DFT results

PBEsol gives a (110)-oriented surface of TaWN2 (Cmc21, No. 36) (4.1 Å thin film) a mean density of states in a window of roughly ±0.2 eV centred on E_F of 0.596 states/eV per atom.
LDA gives a (110)-oriented surface of Ta2MoFe (Fm-3m, No. 225) (8.8 Å thin film) a mean density of states in a window of roughly ±0.2 eV centred on E_F of 0.895 states/eV per atom.